{"compound": "NbS2F2", "space_group": "#2", "system": "calculated at 600 K", "method": "r²SCAN+rVV10", "median velocity of phonons carrying heat along the best-conducting direction [km s⁻¹]": 3.6, "median lifetime of phonons carrying heat along the best-conducting direction [ps]": 7.2}